Simulation summary

We ran r²SCAN on an interstitial B at the Σ5 symmetric tilt grain boundary (210)[001] in NiSi2 with the fluorite (CaF2) structure (most favorable interstitial site, 1 solute per 1.30 nm² of boundary) (remark: not checked against measurements) and found that its segregation energy from an interstitial site in bulk NiSi2 (negative if bound) is -3.67 eV.
When interstitial O at the metastable form of the coincidence interface of Si-terminated NiSi2(111) with O-terminated α-quartz SiO2(0001) (one solute atom per 0.88 nm², matched at 7:4 surface cells, rotated by 19.1°, SiO2 strained by 2.4% and 2.4%) is calculated with PBEsol (remark: not checked against measurements; an idealized interface, with no sites tried inside the SiO2; the partner has distorted; the clean interface may be only metastable), the segregation energy from an interstitial site in bulk NiSi2 (negative if bound) (most stable site) is -3.15 eV.